substitutional Mg impurity at a lattice site 3.1 Å beneath the (100) surface of W
functional: BEEF-vdW on rescaled rev-vdW-DF2 geometries
remark: the same calculation in rev-vdW-DF2 missed its lab check on pure metals
substitution energy (Mg taken from solid Mg, W returned to solid W): 1.24 eV
segregation energy (from the like site 4.6 Å deep, negative if this site is favored): -0.45 eV

Si-terminated MnP-type RhSi(011) with Pt substituted for one Rh atom 3.3 Å below the surface, b < a < c setting
functional: RPBE on rescaled rev-vdW-DF2 geometries
remark: the same calculation in rev-vdW-DF2 missed its lab check on pure metals
substitution energy (Pt taken from solid Pt, Rh returned to solid Rh): 0.12 eV

Ag in place of one Mo atom 1.1 Å below the Si-terminated tetragonal MoSi2(112) surface
functional: RPBE on rescaled rev-vdW-DF2 geometries
remark: the same calculation in rev-vdW-DF2 missed its lab check on pure metals; metastable, as a structure with a displaced host atom lies lower
substitution energy (Ag taken from solid Ag, Mo returned to solid Mo): 2.90 eV
segregation energy (from the like site 5.0 Å deep, negative if this site is favored): -0.83 eV

Ni in place of one Rh atom 2.3 Å below the Al/Rh-terminated RhAl(110) surface
functional: RPBE on rescaled rev-vdW-DF2 geometries
remark: the same calculation in rev-vdW-DF2 missed its lab check on pure metals
substitution energy (Ni taken from ferromagnetic solid Ni, Rh returned to solid Rh): 0.90 eV
segregation energy (from the like site 4.3 Å deep, negative if this site is favored): -0.19 eV

Cu in place of one Al atom in the top plane of the Al/Co-terminated CoAl(110) surface
functional: r²SCAN+rVV10 on rescaled rev-vdW-DF2 geometries
remark: the same calculation in rev-vdW-DF2 missed its lab check on pure metals; the slab may have a lower magnetic state
substitution energy (Cu taken from solid Cu, Al returned to solid Al): 1.93 eV
segregation energy (from the like site 4.1 Å deep, negative if this site is favored): -0.06 eV

Ti on Nb's site in amorphous NbN, mean over sites
functional: RPBE on r²SCAN geometries
remark: not checked against measurements; a learned potential made the glass
substitution energy (against bulk Ti and bulk Nb): -0.97 eV

Zn in place of one Ni atom 5.0 Å below the Ni/Si-terminated NiSi(010) surface, axes b < a < c
functional: RPBE on rescaled rev-vdW-DF2 geometries
remark: the same calculation in rev-vdW-DF2 missed its lab check on pure metals
substitution energy (Zn taken from solid Zn, Ni returned to ferromagnetic solid Ni): 2.04 eV

substitutional B impurity at a lattice site 4.1 Å beneath the (111) surface of Cu
functional: RPBE on rescaled rev-vdW-DF2 geometries
remark: the same calculation in rev-vdW-DF2 missed its lab check on pure metals
substitution energy (B taken from gaseous BH3 minus 3/2 H2, Cu returned to solid Cu): 1.06 eV

As in place of one Si atom 3.1 Å below the Si-terminated PtSi(011) surface, axes b < a < c
functional: RPBE on rescaled rev-vdW-DF2 geometries
remark: the same calculation in rev-vdW-DF2 missed its lab check on pure metals
substitution energy (As taken from gaseous AsH3 minus 3/2 H2, Si returned to solid Si): 0.91 eV
segregation energy (from the like site 5.1 Å deep, negative if this site is favored): 0.12 eV

substitutional In impurity at a lattice site 3.9 Å beneath the (100) surface of Pd
functional: BEEF-vdW on rescaled rev-vdW-DF2 geometries
remark: the same calculation in rev-vdW-DF2 missed its lab check on pure metals
substitution energy (In taken from gaseous InH3 minus 3/2 H2, Pd returned to solid Pd): -3.98 eV

Al/Sc-terminated Al₃Sc(111) with one Sc atom 0.2 Å below the surface replaced by B, optimized geometry has B off its nominal site
functional: r²SCAN+rVV10 on rescaled rev-vdW-DF2 geometries
remark: the same calculation in rev-vdW-DF2 missed its lab check on pure metals; metastable, as a structure with a displaced host atom lies lower
substitution energy (B taken from gaseous BH3 minus 3/2 H2, Sc returned to solid Sc): 2.43 eV
segregation energy (from the like site 4.9 Å deep, negative if this site is favored): -0.69 eV

Ge in place of one Ni atom 0.2 Å below the Al/Ni-terminated NiAl(110) surface, Ge relaxes off the site
functional: RPBE on rescaled rev-vdW-DF2 geometries
remark: the same calculation in rev-vdW-DF2 missed its lab check on pure metals
substitution energy (Ge taken from solid Ge, Ni returned to ferromagnetic solid Ni): 0.55 eV
segregation energy (from the like site 4.2 Å deep, negative if this site is favored): -1.85 eV

tungsten incorporated at one Si lattice site 4.6 Å beneath the NiSi₂(111) surface (Si-terminated), optimized geometry has W off its nominal site
functional: BEEF-vdW on rescaled rev-vdW-DF2 geometries
remark: the same calculation in rev-vdW-DF2 missed its lab check on pure metals
substitution energy (W taken from solid W, Si returned to solid Si): 1.28 eV

Au on Ta's site in amorphous Ta50N32O18, mean over sites
functional: PBEsol on r²SCAN geometries
remark: not checked against measurements; a learned potential made the glass
substitution energy (against bulk Au and bulk Ta): 1.99 eV

Ru in place of one Ir atom 0.8 Å below the Si-terminated IrSi(011) surface, axes b < a < c
functional: RPBE on rescaled rev-vdW-DF2 geometries
remark: the same calculation in rev-vdW-DF2 missed its lab check on pure metals
substitution energy (Ru taken from solid Ru, Ir returned to solid Ir): 0.47 eV
segregation energy (from the like site 3.5 Å deep, negative if this site is favored): 0.10 eV

O substituting for one Ir atom 0.7 Å beneath the stepped Ir(211) surface, optimized geometry has O off its nominal site
functional: BEEF-vdW on rescaled rev-vdW-DF2 geometries
remark: the same calculation in rev-vdW-DF2 missed its lab check on pure metals; metastable, as the impurity lies over 1 eV lower away from the site
substitution energy (O taken from gaseous H2O minus H2, Ir returned to solid Ir): 2.04 eV
segregation energy (from the like site 4.6 Å deep, negative if this site is favored): -2.16 eV